Computed values

According to rVV10, Nb1 Pt1 S6 Sn1 (No. 146) has an average volume per atom of 22.0 A^3/atom.